First-principles data

rhombohedral calcium zinc selenide Ca₄ZnSe₅ (No. 160)
functional: r2SCAN+rVV10
hydrogenic donor ionization energy ED: 88.9 meV
donor Bohr radius: 10.2 Å
effective static dielectric constant seen by a point charge: 7.9

Li2GaBS4 (I-4)
functional: r²SCAN
hydrogenic donor ionization energy ED: 126.8 meV
donor Bohr radius: 7.6 Å
effective static dielectric constant seen by a point charge: 7.5